First-principles data

Ir3CuAl3 [R3m] by PBEsol -> density of states within about 0.2 eV of the Fermi energy 0.621 states/eV per atom
Ti2TaV3C4 [P-3m1], at 8 GPa by r2SCAN+rVV10 -> density of states within about 0.2 eV of the Fermi energy 0.433 states/eV per atom, spin polarization ratio near the Fermi energy 15.12 %, largest atomic spin magnetic moment 0.768 μB
Mo4Rh3Ni3 [P3m1] by optPBE-vdW -> density of states within about 0.2 eV of the Fermi energy 1.396 states/eV per atom, spin polarization ratio near the Fermi energy -3.49 %, largest atomic spin magnetic moment 0.167 μB
MnPt2Al [Cmmm] by LDA (remark: not the ground state) -> density of states within about 0.2 eV of the Fermi energy 0.521 states/eV per atom, average vF 3.812 10⁵ m/s, spin polarization ratio near the Fermi energy -22.19 %, largest atomic spin magnetic moment 3.418 μB
Cu3Pd3C2 [R32], lattice fixed to that of Cu3Ni3C2 by PBEsol -> density of states within about 0.2 eV of the Fermi energy 0.414 states/eV per atom
CaCoSn2 [P4/nmm], at 6 GPa by BEEF-vdW -> density of states within about 0.2 eV of the Fermi energy 0.751 states/eV per atom
Ga3AlNAs3 [R3m] by r2SCAN -> density of states within about 0.2 eV of the Fermi energy 0.066 states/eV per atom
SrPdPb3 [I4mm] by r2SCAN+rVV10+SOC (remark: doubtful) -> density of states within about 0.2 eV of the Fermi energy 0.330 states/eV per atom
NbRu8 [I4/mmm] by r2SCAN -> density of states within about 0.2 eV of the Fermi energy 1.083 states/eV per atom
Ti3Ru2Cu [P4/mmm], +2.4% uniaxial strain along [001] by PBEsol -> density of states within about 0.2 eV of the Fermi energy 0.697 states/eV per atom, energy difference ΔE with respect to the unstrained lattice 3.727 meV per atom, uniaxial stress (tension positive) 3.880 GPa
Zr4O2SbS [P-6m2] by LDA -> density of states within about 0.2 eV of the Fermi energy 0.507 states/eV per atom
Pd4AuIn [C2/m] by LDA -> density of states within about 0.2 eV of the Fermi energy 0.470 states/eV per atom
BaFeN3 [Pmc21] by LAK -> density of states within about 0.2 eV of the Fermi energy 0.198 states/eV per atom
Mg7In [P-6m2] by r2SCAN -> density of states within about 0.2 eV of the Fermi energy 0.384 states/eV per atom
LaSiBi2 [P4/mmm] by MS-PBEl (remark: doubtful) -> density of states within about 0.2 eV of the Fermi energy 0.615 states/eV per atom, average vF 7.115 10⁵ m/s
LaFeC2 [Cc] by r2SCAN -> density of states within about 0.2 eV of the Fermi energy 0.395 states/eV per atom, spin polarization ratio near the Fermi energy -28.53 %, largest atomic spin magnetic moment 1.533 μB
Ti2InTe4 [P2/m] by optB88-vdW (remark: doubtful) -> density of states within about 0.2 eV of the Fermi energy 0.724 states/eV per atom
Sc2TeS [P4/mmm], lattice fixed to that of Sc2TeSe by WC -> density of states within about 0.2 eV of the Fermi energy 0.762 states/eV per atom, average vF 5.045 10⁵ m/s
YCuSi [P4/nmm], at a pressure of 6 GPa by PBEsol -> density of states within about 0.2 eV of the Fermi energy 0.399 states/eV per atom
Ba2LiAg3In4 [P-4m2] by PBEsol -> density of states within about 0.2 eV of the Fermi energy 0.726 states/eV per atom
TiPd7 [Fm-3m], at 3 GPa by r2SCAN -> density of states within about 0.2 eV of the Fermi energy 1.005 states/eV per atom, Hill-averaged shear modulus GH 69.60 GPa, modulus of elasticity (Hill average) 187.8 GPa, stiffness matrix element C11 256.8 GPa, stiffness matrix element C12 182.4 GPa, stiffness matrix element C44 105.7 GPa
Sc3Hf2N4 [R-3m], uniaxial [0001] strain of +1%, laterally clamped by r2SCAN -> density of states within about 0.2 eV of the Fermi energy 0.315 states/eV per atom, energy difference ΔE with respect to the unstrained lattice 1.314 meV per atom, uniaxial stress (tension positive) 3.114 GPa
WPt4Ni3 [I4/mmm] by HSE06 (remark: doubtful: the average over energy may be far from the value at the Fermi level itself, and can even change the other way) -> density of states within about 0.2 eV of the Fermi energy 0.592 states/eV per atom
NbV2Si6 [C222] by PBEsol -> density of states within about 0.2 eV of the Fermi energy 0.517 states/eV per atom